First-principles data

| crystal | symmetry | system | functional | average nearest-neighbour interatomic distance [Å] | first-shell ⟨d⟩ at the Cd site [Å] |
|---|---|---|---|---|---|
| CdSnSeTe | R3m | cell parameters taken from SnGeSeTe | r²SCAN+rVV10 | 2.962 | 2.924 |